Calculated properties

r2SCAN+D3(BJ)-ATM predicts that a neutral missing Ga atom (site 3 of 4) in Al2Ga4InAs7 (R3m, rhombohedral) (42-atom supercell) has a computed gap between the highest occupied and lowest unoccupied levels of 0.000 eV.
DFT (r2SCAN) predicts that a (001) slab of Ni4Cr (I4/m, tetragonal) (film thickness 5.2 Å) has a mean nearest-neighbor separation of 2.416 Å, a film thickness (nucleus to nucleus) of 3.958 Å and a smallest interatomic separation of 2.386 Å.
N12-SX gives the (010) surface of InAl3P3As (Cm) (6.0 Å film) an IP of 5.81 eV.
DFT (r2SCAN) predicts that Ga4V2Mg (I4/mmm, tetragonal) has a density of states within about 0.4 eV of the Fermi energy of 0.500 states/eV per atom.
WC predicts that ordered K2.5Li0.5As (R-3m, rhombohedral) has a volume of 32.2 Å³/atom.
GW (G₀W₀@PBEsol) predicts that AuIn (Pm-3m, cubic) has a density of states within about 0.4 eV of the Fermi energy of 0.394 states/eV per atom.
DFT (r2SCAN) gives a neutral Ta vacancy (site 1 of 3) in Ta3NbC (P-1) (30-atom cell) a density of states within about 0.4 eV of the Fermi energy of 0.640 states/eV per atom.
GFN1-xTB (tight binding) predicts that W3SnS7Se (P3m1) (remark: doubtful: it relaxed to a cell whose proportions differ from the given one's by over 8%) has a density of states within about 0.4 eV of the Fermi energy of 0.053 states/eV per atom.
DFT (r2SCAN) predicts that ordered InAs0.125P0.25Sb0.625 (Cm, monoclinic) has a formation energy per atom of -0.26 eV per atom.
vdW-DF2 gives a (001) slab of AlAg6 (C2/m, monoclinic) (film thickness 18.8 Å) a density of states within about 0.2 eV of the Fermi energy of 0.283 states/eV per atom.
HISS gives a (11-20) slab of Pb2CaTe3 (P-3m1, trigonal) (film thickness 11.3 Å) an electron affinity (EA) of 3.56 eV.
GAM predicts that RhCuNb10 (C2/m, monoclinic) has a volume of 17.5 Å³/atom.
r2SCAN+SOC gives a (11-20) slab of MoZnN2 (P63mc, hexagonal) (film thickness 4.3 Å) an electron affinity (EA) of 4.62 eV.
hybrid DFT (HSE06) predicts that a (001) slab of SnCdK2S4 (I-42m, tetragonal) (film thickness 16.8 Å) has an IP of 6.30 eV.
DFT (r2SCAN) gives a neutral Ge self-interstitial in Y8Ge3PS4 (R-3m, rhombohedral) (32-site supercell, all Δμ = 0 relative to the elemental phases) a formation enthalpy of 2.39 eV.
DFT (r2SCAN) gives a (110) slab of AgPdSr2 (Fm-3m, cubic) (film thickness 7.9 Å) a density of states within about 0.2 eV of the Fermi energy of 0.475 states/eV per atom.
CHGNet 0.3.0 (machine-learned potential) predicts that rock-salt KH has a G_Hill of 9.06 GPa, a Hill-averaged Young's modulus of 24.24 GPa, a second-order elastic constant C11 of 50.82 GPa, a second-order elastic constant C12 of 11.72 GPa, a second-order elastic constant C44 of 5.11 GPa and a ν_VRH of 0.337.
MS-B86bl gives a (0001) slab of Cu2Ni (P-3m1, trigonal) (film thickness 6.1 Å) an electron work function of 4.78 eV.
DFT-PBEsol gives a neutral Se vacancy (next to 1 Sb and 2 Ti) in a sheet of TiSbSe4 (36-atom cell) an electron work function of 5.39 eV.
DFT-PBEsol gives a neutral W vacancy in TiNbW2Al12 (Pmmm) (32-atom cell) a density of states within about 0.4 eV of the Fermi energy of 0.290 states/eV per atom.
DFT (r2SCAN) gives In incorporated on the Ga sublattice (site 3 of 4) in Ga3PSb2 (R3, rhombohedral) (1 in every 24 substituted) a computed gap between the highest occupied and lowest unoccupied levels of 0.000 eV.
rVV10 gives TaHf3S2Te3Se3 (Pm, monoclinic) a density of states within about 0.4 eV of the Fermi energy of 0.387 states/eV per atom, a G_Hill of 20.56 GPa, a Hill-averaged Young's modulus of 51.15 GPa, a highest zone-center phonon frequency of the computed cell of 294.6 cm-1, an energy relative to the composition-weighted average of Hf3TaS2Se6 and Hf3TaS2Te6 in their P2/m forms of 7.870 meV/atom and a ν_VRH of 0.244.
SOGGA gives a (001) slab of Al2CoY (Cmcm, orthorhombic) (film thickness 14.0 Å) (remark: doubtful: it includes the strain energy of another functional's geometry) a specific surface energy of 1.86 J/m^2.
LAK predicts that Hf incorporated on the Ru sublattice in CsCl-type RuSi (Pm-3m, cubic) (1 in every 16 substituted) (remark: doubtful: it includes the strain energy of another functional's geometry) has a substitution energy of 2.91 eV.
DFT-PBEsol gives Zr incorporated on the Sc sublattice (11-fold site) in ordered Sc2Te0.5Se0.5 (P21/m, monoclinic) (1 in every 16 substituted) a lattice parameter along the a axis of 6.186 Å, a b of 5.714 Å, a lattice constant c of 7.555 Å, an average nearest-neighbor distance at the 11-coordinate dopant site of 3.037 Å and a volume change per atom of -0.066 %.
MACE-MPA-0 (machine-learned potential) predicts that AgYSe2 (P-3m1, trigonal) has a formation energy per atom of -1.21 eV per atom.
DFT (r2SCAN) gives V2Ca2O7 (C2/m, monoclinic) a formation energy per atom of -3.02 eV per atom. In the lab, V2Ca2O7 (P-1) shows a formation enthalpy of -3083.4 kJ/mol (298 K).
DFT (r2SCAN) predicts that a neutral W-on-Mo antisite (next to 8 W) in Mo3W4Nb2 (P-3m1, trigonal) (36-atom supercell) has a mean radial displacement of the defect's first coordination shell (positive outward) of 0.001 Å and a greatest distance moved by any host atom of 0.002 Å.
rev-vdW-DF2 gives a neutral Ta vacancy in Ta3In (Pm-3n) (32-atom cell) a density of states within about 0.4 eV of the Fermi energy of 1.118 states/eV per atom.
PET-OMat-S (machine-learned potential) predicts that ordered Sc2Mg0.75Zn0.25Ga (Pm-3m, cubic) has a bulk elastic modulus of 65 GPa.
DFT (r2SCAN) predicts that Ga incorporated on the Zn sublattice in ZnPdLa2O6 (R-3, rhombohedral) (1 in every 4 substituted) has a lattice parameter along the a axis of 5.675 Å, a lattice constant c of 13.33 Å, an average nearest-neighbor distance at the 6-coordinate dopant site of 1.979 Å and a volume change per atom of 0.085 %.
MACE-MPA-0 (machine-learned potential) gives As incorporated on the Si sublattice (site 3 of 3) in 5H-AlCaSi (1 in every 20 substituted) a substitution energy of -0.42 eV.